Computed values

## Be2CdSe3 [Cc]
hybrid DFT (HSE06) results
lattice parameter a: 6.670 Å
lattice parameter b: 11.67 Å
unit-cell parameter c: 6.602 Å
calculated density: 4.995 g/cc
mean NN distance: 2.292 Å
conventional unit-cell parameter β: 108.1 °

## Pt5SSe9 [P3m1], neutral Se vacancy (site 2 of 9), 60-atom cell
HSE03 results
D(E) averaged from about 0.4 eV below to about 0.4 eV above E$_F$: 0.174 states/eV per atom

## HfTaSe [P4/nmm], atomically thin sheet, 2 ML
DFT (LDA) results
D(E) averaged from about 0.2 eV below to about 0.2 eV above E$_F$: 0.616 states/eV per atom

## MgLa$_3$Zn$_4$ [R-3m]
hybrid DFT (HSE06) results
theoretical E$_g$: 0.0 eV

## Hf$_5$S$_2$Se$_6$Te$_2$ [P3m1], As substituting for Te (AsTe) (site 1 of 2), substituted fraction x = 1/6
rVV10 results
D(E) averaged from about 0.4 eV below to about 0.4 eV above E$_F$: 0.180 states/eV per atom

## (001) Co$_2$Pt$_2$Ni$_3$ surface [I4/mmm], slab thickness = 12.2 Å
DFT-PBEsol results
magnetic moment: 0.8 μB per atom

## Ba$_6$Sr$_5$CaMg$_4$ [C2/m]
DFT (r2SCAN) results
D(E) averaged from about 0.4 eV below to about 0.4 eV above E$_F$: 1.175 states/eV per atom
mixing energy relative to Ba$_3$Sr$_3$Mg$_2$ and Ba$_3$Ca$_3$Mg$_2$ in the Immm structure: 2.607 meV per atom

## scheelite-type SrMoO$_4$ [I4$_1$/a], Ir substituting for Sr (IrSr), substituted fraction x = 1/4
MS0 results
theoretical highest occupied to lowest unoccupied eigenvalue gap: 0.745 eV